Simulation summary

Calculations on ScCuGe (space group P-62m) with r²SCAN yield a colour CIELAB (L*) of 75, a colour CIELAB (a*) of 0.00, a colour CIELAB (b*) of 2 and a colour CIELAB (C*) of 2.
Calculations on Mg12InGa3 (space group P4/mmm) with r²SCAN yield a colour CIELAB (L*) of 92, a colour CIELAB (a*) of 2, a colour CIELAB (b*) of 0.00 and a colour CIELAB (C*) of 2.
Calculations on CaSi4Y (space group No. 119) with r²SCAN yield a colour CIELAB (L*) of 78, a colour CIELAB (a*) of 1, a colour CIELAB (b*) of 5 and a colour CIELAB (C*) of 5.
With r²SCAN, we obtain for CaIrZn2 (space group No. 63) a colour CIELAB (L*) of 83, a colour CIELAB (a*) of -1, a colour CIELAB (b*) of 2 and a colour CIELAB (C*) of 2.
Calculations on Ca4CdHgPb2 (space group No. 166) with r²SCAN yield a colour CIELAB (L*) of 83, a colour CIELAB (a*) of 3, a colour CIELAB (b*) of 12 and a colour CIELAB (C*) of 12.
Calculations on Ag2Al7Ca2Sr (space group No. 166) with r²SCAN yield a colour CIELAB (L*) of 82, a colour CIELAB (a*) of -1, a colour CIELAB (b*) of 2 and a colour CIELAB (C*) of 2.
Calculations on Ba3Ir2Zn7 (space group No. 139) with r²SCAN yield a colour CIELAB (L*) of 63, a colour CIELAB (a*) of -2, a colour CIELAB (b*) of 0.00 and a colour CIELAB (C*) of 2.
With r²SCAN, we obtain for Al9LaNi (space group No. 194) a colour CIELAB (L*) of 88, a colour CIELAB (a*) of 0.00, a colour CIELAB (b*) of 3 and a colour CIELAB (C*) of 3.
With r²SCAN, we obtain for Mo3V5 (space group No. 123) a colour CIELAB (L*) of 82, a colour CIELAB (a*) of -2, a colour CIELAB (b*) of 3 and a colour CIELAB (C*) of 4.
Calculations on HfRhAu (space group P4/nmm) with r²SCAN yield a colour CIELAB (L*) of 70, a colour CIELAB (a*) of -5, a colour CIELAB (b*) of -3 and a colour CIELAB (C*) of 5.
Calculations on Mn2Fe2Co2GaAl (space group P-4m2) with r²SCAN yield a colour CIELAB (L*) of 79, a colour CIELAB (a*) of -8, a colour CIELAB (b*) of 10 and a colour CIELAB (C*) of 13.
With r2SCAN+rVV10, we obtain for Ba2YSe3 (space group P-3m1) a colour CIELAB (L*) of 34, a colour CIELAB (a*) of -2, a colour CIELAB (b*) of -18 and a colour CIELAB (C*) of 18.
Calculations on GePY2 (space group No. 63) with r²SCAN yield a colour CIELAB (L*) of 67, a colour CIELAB (a*) of 0.00, a colour CIELAB (b*) of -7 and a colour CIELAB (C*) of 7.
Calculations on As2SiTi6 (space group No. 189) with r²SCAN yield a colour CIELAB (L*) of 77, a colour CIELAB (a*) of 11, a colour CIELAB (b*) of 10 and a colour CIELAB (C*) of 15.
Calculations on GeNbNi6 (space group No. 187) with r²SCAN yield a colour CIELAB (L*) of 83, a colour CIELAB (a*) of 1, a colour CIELAB (b*) of 1 and a colour CIELAB (C*) of 1.
Calculations on AgIn8Mg2 (space group No. 123) with r²SCAN yield a colour CIELAB (L*) of 95, a colour CIELAB (a*) of 0.00, a colour CIELAB (b*) of 0.00 and a colour CIELAB (C*) of 0.00.
With r²SCAN, we obtain for La2P7Ru12 (space group No. 174) a colour CIELAB (L*) of 77, a colour CIELAB (a*) of 0.00, a colour CIELAB (b*) of 1 and a colour CIELAB (C*) of 1.
With r²SCAN, we obtain for AlGa6Zn8 (space group No. 148) a colour CIELAB (L*) of 94, a colour CIELAB (a*) of 0.00, a colour CIELAB (b*) of 0.00 and a colour CIELAB (C*) of 1.
With r²SCAN, we obtain for La3NiPt2Zn3 (space group No. 189) a colour CIELAB (L*) of 77, a colour CIELAB (a*) of 1, a colour CIELAB (b*) of 4 and a colour CIELAB (C*) of 4.
With r²SCAN, we obtain for MgNb3S6 (space group No. 182) a colour CIELAB (L*) of 66, a colour CIELAB (a*) of -2, a colour CIELAB (b*) of -4 and a colour CIELAB (C*) of 4.
With r²SCAN, we obtain for Ag9Ga2Zn (space group No. 123) a colour CIELAB (L*) of 95, a colour CIELAB (a*) of -2, a colour CIELAB (b*) of 6 and a colour CIELAB (C*) of 6.
Calculations on BiTe3Zr4 (space group No. 59) with r2SCAN+rVV10 yield a colour CIELAB (L*) of 74, a colour CIELAB (a*) of -1, a colour CIELAB (b*) of 4 and a colour CIELAB (C*) of 5.
With r²SCAN, we obtain for Au10CaPt2 (space group No. 69) a colour CIELAB (L*) of 81, a colour CIELAB (a*) of 0.00, a colour CIELAB (b*) of 6 and a colour CIELAB (C*) of 6.
Calculations on In8Mg3 (space group No. 12) with r²SCAN yield a colour CIELAB (L*) of 96, a colour CIELAB (a*) of 0.00, a colour CIELAB (b*) of 0.00 and a colour CIELAB (C*) of 0.00.